a-C:H network whose H atomic fraction is 36% (represented by C96H54), reaction C-C + HBr → C-Br + H-C of one molecule with one C-C bond, at one 1.58 Å bond picked for a low transition state, with the attacked C bonded to 1 H and 2 C, and the leaving C to 4 C at angles of 91°, 113° and 133° to the bond, with the molecule beside it, before it reacts | r2SCAN+rVV10 (remark: the glass is a bond-switching model) | net Bader charge of the carbon atom under attack: 0.06 e | Bader charge on the leaving C atom: -0.02 e | Bader charge q of the Br from the incoming molecule: -0.17 e | Bader charge on the transferred H atom: 0.17 e
SiC (P63mc), W_Si at the C-core 90° Shockley partial in the basal plane, 4H polytype, Burgers vector 1/3⟨1-100⟩, line along ⟨11-20⟩, glide plane (0001), core structure: glide set, with the double-period reconstruction, one defect per 12.3 Å of line | DFT (r2SCAN) | shortest interatomic distance from W in the bulk crystal (charge state +1): 1.98 Å | Löwdin atomic charge on W in the bulk (q = +1): 1.18 e | Hirshfeld moment on the W atom in the bulk crystal (q = +1): 0.67 μ_B
amorphous mixed oxide of indium, gallium and zinc in the atomic proportions 4:2:3, In atom (neighbours O at 2.07, 2.10, 2.17, 2.22 and 2.24 Å; nearest metal In at 3.26 Å; 4.4 Å from the defect) at an O vacancy holding one H (charge 0; as H on metal; the missing O was bonded to 3 In; nearest metals In at 2.0 Å, In at 2.0 Å, In at 2.3 Å, Zn at 2.8 Å and Zn at 3.0 Å) | HSE06 on r2SCAN geometries (remark: a learned potential made the glass; it may ionize in a larger cell; this form is never the stable one in HSE06) | s-orbital spin population in the atom's PAW sphere: 0.006 electrons | α minus β p-electron population in the atom's PAW sphere: 0.000 electrons | d spin density integrated over the atom's PAW sphere: 0.000 electrons
amorphous Ga-Zn oxide (Ga:Zn = 1:1), O atom (bonded to 3 Ga and 1 Zn; 3.33 Å from the defect) at an O vacancy holding one H (charge -1; as H on metal; the missing O was bonded to 1 Ga and 3 Zn; nearest metals Zn at 1.7 Å, Ga at 1.7 Å, Zn at 1.8 Å, Zn at 2.1 Å and Zn at 3.7 Å) | LAK on r2SCAN geometries (remark: such values missed their lab check; a learned potential made the glass; it may ionize in a larger cell; metals trap two of the electrons) | oxygen-17 quadrupolar coupling C_Q: -2.88 MHz
adsorbate-free Ir(111), band of the antisymmetric Ru-C stretch of CH bonded to two C and Ru (mixed with the skeletal bend at CH bonded to two C and Ru; 2 modes per cell) at the reacting site after the step RuCp2 → Ru(C5H5)* + C5H5*, 1.0 nm² cell | r2SCAN+rVV10 (remark: such values missed their lab check in r2SCAN+rVV10; the product may have lower forms) | mean harmonic wavenumber weighted by IR intensity: 332 cm^-1 | vibrational wavenumber in the harmonic approximation with hydrogen exchanged for deuterium: 309 cm^-1
Hf0.5Zr0.5O2 (polar orthorhombic, No. 29) doped with Ca and W on 3.12% and 3.12% of the cation sites respectively, stress-free, one quasi-random Hf15Zr15CaWO64 cell, uniform polarization reversal through the tetragonal structure | DFT (PBEsol) (remark: the same calculation in r2SCAN+rVV10 missed its lab check; real films switch at far lower fields) | intrinsic coercive field from the maximum slope of the switching path, forward: 11.1 MV/cm | backward-switching intrinsic Ec, from the steepest gradient of the energy–polarization path: 10.8 MV/cm
amorphous mixed oxide of indium, gallium and zinc in the atomic proportions 1:2:1, Zn atom (neighbours O at 1.85, 1.86 and 1.89 Å; nearest metal Ga at 2.99 Å; 2.54 Å from the defect) at an O vacancy (charge +2; the missing O was bonded to 2 In, 1 Ga and 1 Zn; nearest metals In at 2.3 Å, In at 2.5 Å, Ga at 2.5 Å, Zn at 2.5 Å and In at 3.3 Å) | LAK ΔSCF on r2SCAN geometries (remark: not checked against measurements; a learned potential made the glass; without the cell's charged background, about 0.2 eV higher per unit of positive charge) | XPS chemical shift ΔEb of the Zn 2p level relative to its mean in the defect-free film: 0.78 eV
decomposition of surface-bound HCHO to surface-bound HCO and H on Mo(110) with 6.2 coadsorbed Br atoms per nm², 1.12 nm² cell | optB88-vdW//rev-vdW-DF2 (remark: the same calculation in rev-vdW-DF2 missed its lab check on clean surfaces' barriers; any barrier to entering the layer is left out) | apparent activation barrier, referenced to the gas-phase reactant: -1.34 eV
amorphous SiO2 (densified), reaction Si-O + H2 → Si-H + H-O of one molecule with one Si-O bond, at one 1.61 Å bond picked as typical, with the attacked Si bonded to 4 O, and the leaving O to 2 Si at an angle of 142° to the bond, before the molecule comes | r2SCAN+rVV10 (remark: the glass is a bond-switching model) | net Bader charge of the silicon atom under attack: 3.26 e | Bader charge on the leaving O atom: -1.63 e
alpha-Al2O3, Zr_Al-F_O pair, charge +1, spin 1/2, about C1 symmetry, nucleus: Al with 6 O at 1.84 to 2.00 Å, 3.56 Å from the atom with the most spin | PBEsol on HSE06 geometries (remark: the isotropic part lacks core polarization) | ²⁷Al isotropic hyperfine coupling constant: 24.4 MHz | ²⁷Al anisotropic hyperfine constant b (A∥ = a + 2b): 1.25 MHz
MgO, Hg_Mg center, charge -1, spin 1/2, about Oh symmetry, nucleus: Mg with 6 O at 2.10 to 2.11 Å, 5.15 Å from the atom with the most spin, mean of 24 alike | DD-PBE0 on HSE06 geometries (remark: the isotropic part lacks core polarization) | ²⁵Mg isotropic hyperfine coupling constant: -0.39 MHz | axial component b of the ²⁵Mg hyperfine tensor (A∥ = A_iso + 2b): -0.03 MHz
amorphous In-Ga oxide (In:Ga = 1:2), Ga atom (bonded to 5 O; 3.35 Å from the defect) at an O vacancy (charge +2; the missing O was bonded to 2 In and 1 Ga; nearest metals In at 2.2 Å, In at 2.3 Å, Ga at 2.8 Å, Ga at 3.3 Å and Ga at 3.5 Å) | DFT (r2SCAN) (remark: not checked against measurements; a learned potential made the glass; includes a lasting rearrangement of the glass; without the cell's charged background, about 0.2 eV higher per unit of positive charge; with the core hole its sign may differ) | ΔEB(Ga 1s, initial state) with respect to the pristine-film Ga average: 0.23 eV | initial-state Ga 1s core-level binding energy shift relative to the same atom in the defect-free structure: 0.16 eV
transformation of CH3C(O)OOH plus Si(OH)3(SiF3) into CH3COOH plus Si(OH)3(OSiF3) under aqueous conditions, undissociated molecules at 1 mol/L in pure water, no explicit solvent | PBE0-D3(BJ)/SMD//B3LYP-D4 (remark: checked against only a few measurements) | reaction Gibbs energy ΔrG at 25 °C: -558.8 kJ/mol
diamond cubic Si (Fd-3m), Au on Si's site next to Se on Si's site, net spin 2 μB at charge +1 and 1 μB at charge 0 | DD-r2SCAN (remark: the spin is unsure; such values missed their lab check) | relaxation energy in charge state +1, from the equilibrium geometry of charge state 0: 0.16 eV | S (q = +1, from the q = 0 geometry): 11 | 1D effective phonon energy ħΩ, charge +1, +1/0 CCD: 15 meV | relaxation energy in charge state 0, from the equilibrium geometry of charge state +1: 0.15 eV | S (q = 0, from the q = +1 geometry): 11 | 1D effective phonon energy ħΩ, charge 0, +1/0 CCD: 14 meV
F adsorbed on clean Nb(110), coverage 26.1 nm⁻², 0.92 nm² cell | r2SCAN+rVV10 (remark: a rebuilt layer, which a real surface needn't reach; this method missed its lab check on level shifts) | Φ: 5.46 eV | change in surface work function compared with the surface before modification: 0.77 eV
AlSb (F-43m), Pd on Al's site, in the growth that favours it most, with chemical potentials relative to the elements of -1.36 eV for Pd and -0.48 eV for Al | r2SCAN+rVV10 with HSE06 band edges (remark: not checked against measurements) | charge-state 0 formation energy (EF at the VB maximum): 2.65 eV | charge-state -1 formation energy (EF at the VB maximum): 3.44 eV | charge-state -2 formation energy (EF at the VB maximum): 4.68 eV | charge-state -3 formation energy (EF at the VB maximum): 6.41 eV | defect formation energy at mid-gap: 2.56 eV
gas-phase ligand exchange AlH(CH3CH(CH3)O)(CH3) + AlH3 → AlH2(CH3CH(CH3)O) + AlH2(CH3) | PW6B95-D3(BJ)//ωB97X-D3(BJ) (remark: not checked against measurements) | H(products) − H(reactants) at 298 K: 2.6 kJ/mol
the reaction Si3H8* → SiH3SiH2* + SiH3* on Si-terminated CoSi2(111) precovered with 6.3 CH2CHCH2 per nm², 1.12 nm² cell | optB88-vdW//rev-vdW-DF2 (remark: the same calculation in rev-vdW-DF2 missed its lab check on clean surfaces' barriers; the surface itself rearranges; the search may have missed a lower arrangement of the layer; no saddle, and the path may rise further) | proposed-path barrier height above the adsorbed initial state: 2.84 eV | maximum energy along the proposed reaction path, relative to the gas-phase reactant: 2.20 eV
amorphous indium-zinc oxide (2:1 In:Zn), Zn atom (bonded to 4 O; 3.32 Å from the defect) at an O vacancy (charge +2; the missing O was bonded to 3 In; nearest metals In at 2.0 Å, In at 2.3 Å, Zn at 3.3 Å, In at 3.3 Å and In at 3.6 Å) | DFT (r2SCAN) (remark: such values missed their lab check; a learned potential made the glass; the structure isn't a minimum in HSE06; includes a lasting rearrangement of the glass) | QCC C_Q for Zn-67: -16.7 MHz | quadrupole asymmetry parameter η: 0.58
HCHO(a) → CH2(a) + O(a) on Ru(0001) precovered with 1.3 2,3-dimethylbutadiene/nm², 1.59 nm² cell, dmbd: 2,3-dimethylbutadiene | harmonic transition-state theory on rev-vdW-DF2 (remark: this method missed its lab check on clean surfaces' barriers) | log10 of the rate constant of the forward reaction in s⁻¹ at 200 °C: 4.2 | log10 of the rate constant of the forward reaction in s⁻¹ at 300 °C: 5.9 | log10 of the rate constant of the forward reaction in s⁻¹ at 400 °C: 7.0 | log10 kb (s⁻¹ per site, unit coverages) at 300 °C: -4.7
amorphous In-Ga-Zn oxide (In:Ga:Zn = 1:1:2), Ga atom (neighbours O at 1.81, 1.82 and 1.86 Å; nearest metal Ga at 2.85 Å; 1.35 Å from the defect) at an O vacancy with one H 3.4 Å away (charge 0; as H on metal; the missing O was bonded to 2 Ga and 1 Zn; the metals nearest to the vacant site are Ga at 1.3 Å, Ga at 2.0 Å, Zn at 2.6 Å, Zn at 3.1 Å and Zn at 3.4 Å) | DFT (r2SCAN) (remark: not checked against measurements; a learned potential made the glass; this method's Ga and In couplings were 30 to 70% too small in two measured radicals; the isotropic part lacks core polarization; this form is never the stable one in HSE06) | a_iso for ⁶⁹Ga: 353 MHz | principal hyperfine parameter Aii(⁶⁹Ga), smallest by absolute value: 308 MHz | ⁶⁹Ga hyperfine coupling Ayy (intermediate-magnitude principal value): 312 MHz | largest-magnitude principal value of the ⁶⁹Ga hyperfine tensor: 438 MHz
InAlP2 (P-4m2), Re on In's site | r2SCAN with HSE06 band edges | ZPL of the conduction-band-to-defect transition (initial charge state +1): 1.43 eV | relaxation energy E_rel (electron capture, initial charge +1): 0.13 eV | spectral width of the emission at room temperature (e⁻ capture, initial q = +1): 0.19 eV
gaseous Co(vtms)(CO)(NO), name: carbonyl(nitrosyl)(vinyltrimethylsilane)cobalt | ωB97M-V//ωB97X-D3(BJ) (remark: spin-contaminated) | Co 3d character of the vertically ionized orbital: 89 % | Co 4s character of the vertically ionized orbital: 7 % | hole-orbital RMS radius (vertical ionisation): 0.9 Å
otherwise clean Ge(001)-2×1, reaction SiHCl2* → SiHCl* + Cl* (decomposition of an adsorbed fragment; the group's Cl moves to a surface Ge atom that is bonded to its site, and its Si atom bonds to a surface Ge atom that is bonded to its site) at neighbouring atoms of two dimers in one row (Ge-SiHCl2 and Ge-H), 2.56 nm² cell | rev-vdW-DF2//r2SCAN+rVV10 (remark: not checked against measurements; the reference surface relaxed to a lower form) | ΔEr (product at best site found): 0.43 eV
O vacancy in amorphous In2O3 (in cells of 150 atoms), mean over sites | HISS + transition-state theory with r2SCAN prefactors (remark: a learned potential made the glass; not checked against measurements; leaves out hops that are too fast for the theory, which lowers the mean) | log10(rate/s⁻¹) at T = 100 °C, vacancy migration by the lowest-barrier single hop, charge +2: 3.6 | log10(rate/s⁻¹) at T = 250 °C, vacancy migration by the lowest-barrier single hop, charge +2: 6.3 | log10(rate/s⁻¹) at T = 400 °C, vacancy migration by the lowest-barrier single hop, charge +2: 7.7
β-Si3N4(0001) functionalized with NH2 at 6.0/nm² and NH at 6.0/nm², band of the antisymmetric N-H stretch of weakly hydrogen-bonded NH2 bonded to Hf and Si (one mode per cell) at the reacting site after the step N-Hf(NH2)(NEtMe)2* + NH3 → N-Hf(NH2)2(NEtMe)* + HNEtMe (earlier: Hf(NEtMe)4 binds at N-H and loses NEtMe as HNEtMe, then NH3 replaces the grafted group's NEtMe with NH2, releasing HNEtMe), 1.5 nm² cell | DFT (PBEsol) (remark: not checked against measurements; the product may have lower forms) | IR intensity per cell with the field normal to the surface: 0.2 km/mol
NiSi2 (Fm-3m), cobalt diffusion via vacancies, on Ni's site, paired with a vacancy of Ni | DFT (r2SCAN) | Bader atomic charge of cobalt in the transition-state configuration: -0.60 e | Co magnetic moment at the saddle point: 0 μ_B | defect relaxation volume in the saddle-point configuration: 0.2 Å^3 | minimum Co-Si distance at the transition state: 2.18 Å | minimum Co-Ni distance at the transition state: 2.70 Å
gaseous MoCl4(PMe3), name: tetrachloro(trimethylphosphine)molybdenum | G0W0@ωB97X-D3(BJ)//ωB97X-D3(BJ) (remark: not checked against measurements) | electron binding energy of occupied level 13, numbered downward from the highest with degenerate levels taken together: 14.6 eV | electron binding energy of occupied level 14, numbered downward from the highest with degenerate levels taken together: 15.1 eV | electron binding energy of occupied level 15, numbered downward from the highest with degenerate levels taken together: 15.8 eV | electron binding energy of occupied level 16, numbered downward from the highest with degenerate levels taken together: 16.2 eV | electron binding energy of occupied level 17, numbered downward from the highest with degenerate levels taken together: 18.8 eV | electron binding energy of occupied level 18, numbered downward from the highest with degenerate levels taken together: 23.4 eV
normal spinel MgAl2O4, P_i center | r2SCAN with HSE06 band edges (remark: a lower state may be missing; the guest may have taken a host atom's site; not converged with the cell's size; the host's gap may be too narrow) | (−/3−) thermodynamic transition level above the valence band edge: 5.67 eV | (−/3−) thermodynamic transition level below the conduction band edge: 1.51 eV
GaP, V_P-Si_Ga pair, charge -1, spin 1/2, about C1 symmetry, nucleus: Ga with 4 P at 2.36 to 2.37 Å, 3.99 Å from the atom with the most spin | hybrid DFT (HSE06) (remark: a lower, rearranged state exists) | atomic spin population (Voronoi partitioning): 0.025 electrons | s-orbital spin population in the atom's PAW sphere: 0.008 electrons | net p-electron spin within the atom's projector augmented-wave sphere: 0.012 electrons | d-projected spin magnetization within the atom's PAW sphere: 0.003 electrons
reaction Ti(HN(CH3)2)(N(CH3)2)Cp(NH)* → Ti(N(CH3)2)Cp(NH)* + HN(CH3)2* on N/Ti-terminated TiN(100) | rev-vdW-DF2 (remark: this method puts whole depositions too far uphill) | energy of reaction with all species adsorbed separately: -1.48 eV
wurtzite ZnO (P63mc), N on O's site next to Sn on Zn's site, in its lowest form at each charge | hybrid DFT (HSE06) (remark: not checked against measurements) | V_rel (q = +1, EF = VBM): 9.2 Å^3 | relaxation volume (charge state +1, electron reservoir at the CBM): 11.8 Å^3 | strain derivative of the defect formation energy, dE_f/dε, for biaxial tension in the (001) plane, q = +1, EF at the VBM: -110 meV/% | strain derivative of the defect formation energy for uniaxial stress along [100] (tensile strain positive), charge state +1, EF at the VBM, minimum over defect orientations: -32 meV/% | maximum strain derivative of the defect formation energy over orientations, uniaxial tension along [100], charge state +1, Fermi level at the VBM: -29 meV/%